Simulation summary

1. hydroxylated monoclinic HfO2(-111), with 2.3 terminal OH and 2.3 bridging OH per nm², adsorbed product of the step O-H* + SiH3(NSi2H6) → O-SiH3* + disilazane, coverage 0.76 per nm²: r2SCAN on r2SCAN+rVV10 geometries (remark: the product may have lower forms) ΔE_vac relative to the adsorbate-free surface 0.22 eV